Bi2S2Se [P2/m]; PBE+D3(BJ); density: 7.080 g/cc; mean nearest-neighbour distance: 2.799 angstrom; a-axis length: 7.008 angstrom; b-axis lattice constant: 4.050 angstrom; cell length c: 9.546 angstrom; conventional unit-cell parameter β: 103.7 deg
Ge2PbSiSn4 [Pm]; r2SCAN; density: 5.798 g/cc; mean nearest-neighbour distance: 2.617 angstrom; average bond length from Si to its 4 closest atoms: 2.546 angstrom; average bond length from Pb to its 4 closest atoms: 2.828 angstrom
NbRu3Ti2 [Cmmm]; PBEsol; density: 9.339 g/cc; mean nearest-neighbour distance: 2.656 angstrom; a-axis length: 6.152 angstrom; b-axis lattice constant: 18.46 angstrom; cell length c: 3.081 angstrom; average bond length from Nb to its 8 closest atoms: 2.679 angstrom
AsFe3NiP [Pmn2_1]; PBEsol; density: 8.163 g/cc; mean nearest-neighbour distance: 2.224 angstrom; a-axis length: 3.560 angstrom; b-axis lattice constant: 5.720 angstrom; cell length c: 6.636 angstrom; average bond length from P to its 9 closest atoms: 2.327 angstrom
Al4AsP3 [P-43m]; PBEsol; density: 2.724 g/cc; mean nearest-neighbour distance: 2.383 angstrom; a-axis length: 5.519 angstrom; average bond length from As to its 4 closest atoms: 2.432 angstrom; average bond length from P to its 4 closest atoms: 2.376 angstrom
Na8Mg3InPb4 [P-6m2]; PBE; density: 4.143 g/cc; mean nearest-neighbour distance: 3.188 angstrom; a-axis length: 5.215 angstrom; cell length c: 20.43 angstrom; average bond length from Mg to its 3 closest atoms: 3.011 angstrom; average bond length from In to its 3 closest atoms: 3.011 angstrom
Ge10PbSi [P1]; PBEsol; density: 6.292 g/cc; mean nearest-neighbour distance: 2.494 angstrom; a-axis length: 5.962 angstrom; b-axis lattice constant: 6.005 angstrom; cell length c: 7.088 angstrom; average bond length from Pb to its 4 closest atoms: 2.760 angstrom
AlInO3 [R3c]; PBEsol; density: 6.187 g/cc; mean nearest-neighbour distance: 1.934 angstrom; a-axis length: 5.147 angstrom; cell length c: 13.32 angstrom; average bond length from Al to its 6 closest atoms: 1.936 angstrom
Si3Ge3N8 [C2]; PBE; density: 4.614 g/cc; mean nearest-neighbour distance: 1.773 angstrom; a-axis length: 9.430 angstrom; b-axis lattice constant: 6.686 angstrom; cell length c: 6.620 angstrom; conventional unit-cell parameter β: 134.4 deg
Pd6ZnHg [P-6m2]; LDA; density: 12.87 g/cc; mean nearest-neighbour distance: 2.713 angstrom; a-axis length: 5.470 angstrom; cell length c: 4.506 angstrom; average bond length from Zn to its 12 closest atoms: 2.739 angstrom; average bond length from Hg to its 12 closest atoms: 2.749 angstrom
Ge2N8Si3Sn [C2]; PBEsol; density: 4.961 g/cc; mean nearest-neighbour distance: 1.772 angstrom; a-axis length: 9.480 angstrom; b-axis lattice constant: 6.801 angstrom; cell length c: 6.640 angstrom; conventional unit-cell parameter β: 134.0 deg
bcc K; PBEsol; density: 0.917 g/cc [measured: density = 0.862 g/cm³ (at STP)]
HfZrV2Te8 [P2/m]; PBE+D3(BJ); density: 7.421 g/cc; mean nearest-neighbour distance: 2.782 angstrom; a-axis length: 6.524 angstrom; b-axis lattice constant: 3.741 angstrom; cell length c: 12.76 angstrom; conventional unit-cell parameter β: 90.23 deg
O8SnW3 [Immm]; r2SCAN; density: 9.630 g/cc; mean nearest-neighbour distance: 1.997 angstrom; a-axis length: 5.866 angstrom; b-axis lattice constant: 6.751 angstrom; cell length c: 6.950 angstrom; average bond length from Sn to its 6 closest atoms: 2.084 angstrom
Sc2AlInN4 [Pmm2]; PBEsol; density: 5.471 g/cc; mean nearest-neighbour distance: 2.168 angstrom; a-axis length: 3.138 angstrom; b-axis lattice constant: 4.472 angstrom; cell length c: 6.224 angstrom; average bond length from In to its 6 closest atoms: 2.250 angstrom
AlLi4Sn3Sr4 [P3m1]; PBEsol; density: 3.844 g/cc; mean nearest-neighbour distance: 3.080 angstrom; a-axis length: 5.051 angstrom; cell length c: 14.89 angstrom; average bond length from Sn to its 3 closest atoms: 2.924 angstrom; average bond length from Al to its 3 closest atoms: 2.932 angstrom
Ga2ScInO6 [P1]; PBEsol; density: 5.480 g/cc; mean nearest-neighbour distance: 1.929 angstrom; a-axis length: 6.388 angstrom; b-axis lattice constant: 6.559 angstrom; cell length c: 6.860 angstrom; average bond length from In to its 4 closest atoms: 2.076 angstrom
CsRbW4O12 [F-43m]; PBE; density: 6.710 g/cc; mean nearest-neighbour distance: 2.095 angstrom; a-axis length: 10.43 angstrom; average bond length from Cs to its 6 closest atoms: 3.290 angstrom; average bond length from Rb to its 6 closest atoms: 3.281 angstrom
Al6CoNi2 [P-31m]; PBEsol; density: 4.636 g/cc; mean nearest-neighbour distance: 2.435 angstrom; a-axis length: 4.809 angstrom; cell length c: 6.048 angstrom; average bond length from Ni to its 6 closest atoms: 2.444 angstrom; average bond length from Co to its 6 closest atoms: 2.433 angstrom
AlInN6Sc2Y2 [Cm]; r2SCAN; density: 5.561 g/cc; mean nearest-neighbour distance: 2.228 angstrom; a-axis length: 16.91 angstrom; b-axis lattice constant: 3.253 angstrom; cell length c: 5.679 angstrom; conventional unit-cell parameter β: 109.4 deg
CuIn2LiTe4 [I-4]; PBEsol; density: 5.459 g/cc; mean nearest-neighbour distance: 2.638 angstrom; a-axis length: 6.254 angstrom; cell length c: 12.61 angstrom; average bond length from Cu to its 4 closest atoms: 2.558 angstrom; average bond length from Li to its 4 closest atoms: 2.700 angstrom
Sb4As2PNF2 [Cm]; PBE; density: 5.051 g/cc; mean nearest-neighbour distance: 2.210 angstrom; a-axis length: 11.33 angstrom; b-axis lattice constant: 3.835 angstrom; cell length c: 11.97 angstrom; conventional unit-cell parameter β: 114.4 deg
Ge2P4Si [P2_1/m]; PBE; density: 3.007 g/cc; mean nearest-neighbour distance: 2.313 angstrom; a-axis length: 9.927 angstrom; b-axis lattice constant: 3.813 angstrom; cell length c: 9.936 angstrom; conventional unit-cell parameter β: 119.2 deg
Cd4SSeTe2 [Pmm2]; LDA; density: 5.796 g/cc; mean nearest-neighbour distance: 2.612 angstrom; a-axis length: 4.365 angstrom; b-axis lattice constant: 8.738 angstrom; cell length c: 6.129 angstrom; average bond length from Se to its 4 closest atoms: 2.635 angstrom